Computed values

CsCdIrCl6 (P312, #149) by SevenNet-l3i5+D3(BJ) (machine-learned potential) -> elastic constant C11 34.88 GPa, elastic constant C12 21.96 GPa, elastic constant C13 15.09 GPa, elastic constant C33 21.52 GPa, elastic constant C44 4.27 GPa
LiPd2In (Fm-3m, #225) by SevenNet-l3i5 (machine-learned potential) -> elastic constant C11 84.49 GPa, elastic constant C12 100.0 GPa, elastic constant C44 31.10 GPa
AuAg5Sn6 (P-3m1, #164) by PET-OMat-S (machine-learned potential) -> elastic constant C11 58.50 GPa, elastic constant C12 67.28 GPa, elastic constant C13 42.49 GPa, elastic constant C33 92.57 GPa, elastic constant C44 18.53 GPa
MnRhAgSn (F-43m, #216) by MACE-MPA-0 (machine-learned potential) -> elastic constant C11 125.0 GPa, elastic constant C12 129.6 GPa, elastic constant C44 55.76 GPa
PbZnTe2 (R-3m, #166) by SevenNet-0 (machine-learned potential) -> elastic constant C11 50.07 GPa, elastic constant C12 50.77 GPa, elastic constant C13 33.27 GPa, elastic constant C33 62.98 GPa, elastic constant C44 12.57 GPa
PtCu3Al4 (P4/mmm) by EAM (force field) (remark: doubtful: it relaxed to a cell whose proportions differ from the given one's by over 8%) -> elastic constant C11 62.35 GPa, elastic constant C12 96.78 GPa, elastic constant C13 86.68 GPa, elastic constant C33 178.1 GPa, elastic constant C44 41.73 GPa
InSiO (R-3m, #166) by MACE-MPA-0 (machine-learned potential) -> elastic constant C11 132.4 GPa, elastic constant C12 71.64 GPa, elastic constant C13 82.85 GPa, elastic constant C33 152.6 GPa, elastic constant C44 5.96 GPa
RbK4CuSb2 (R-3m, #166) by hybrid DFT (HSE06) (remark: doubtful: the differences between the cells may be largely numerical noise or rounding) -> elastic constant C11 37.09 GPa, elastic constant C12 16.50 GPa, elastic constant C13 6.67 GPa
Re4Fe2PdNi3 (P4mm, #99) by MACE-MPA-0 (machine-learned potential) -> elastic constant C11 213.2 GPa, elastic constant C12 278.8 GPa, elastic constant C13 217.6 GPa, elastic constant C33 330.5 GPa, elastic constant C44 133.0 GPa
PbRhF6 (R-3m) by SevenNet-0 (machine-learned potential) -> elastic constant C11 65.59 GPa, elastic constant C12 62.07 GPa, elastic constant C13 37.80 GPa, elastic constant C33 92.80 GPa, elastic constant C44 3.89 GPa
Na4SO5 (I4, #79) by DFT (PBEsol) (remark: doubtful: the cell is unstable against strain in DFT) -> elastic constant C11 -21.96 GPa, elastic constant C12 101.5 GPa, elastic constant C13 35.32 GPa, elastic constant C33 82.19 GPa, elastic constant C44 38.44 GPa
Ta2VFe3 (R-3m, #166) by DFT (PBEsol) -> elastic constant C11 413.5 GPa, elastic constant C12 169.8 GPa, elastic constant C13 165.2 GPa, elastic constant C33 333.3 GPa, elastic constant C44 80.03 GPa, Poisson's ratio (Hill average) 0.320
Na2LiCu3Ge6 (R32, #155) by PET-OMat-S (machine-learned potential) -> elastic constant C11 32.37 GPa, elastic constant C12 31.80 GPa, elastic constant C13 19.23 GPa, elastic constant C33 62.43 GPa, elastic constant C44 6.75 GPa
Ag3Zn2F7 (I4/mmm) by PET-MAD-S 1.6 (machine-learned potential) -> elastic constant C11 127.1 GPa, elastic constant C12 57.18 GPa, elastic constant C13 68.77 GPa, elastic constant C33 120.3 GPa, elastic constant C44 -16.92 GPa
carbon disulfide (P42/mnm, #136), at 0.5 GPa by rVV10 -> elastic constant C11 11.23 GPa, elastic constant C12 11.02 GPa, elastic constant C13 9.31 GPa, elastic constant C33 15.81 GPa, elastic constant C44 4.29 GPa
MgPbSe2 (I-42d, #122) by PET-OMAD-S (machine-learned potential) -> elastic constant C11 46.14 GPa, elastic constant C12 37.75 GPa, elastic constant C13 35.44 GPa, elastic constant C33 34.58 GPa, elastic constant C44 2.18 GPa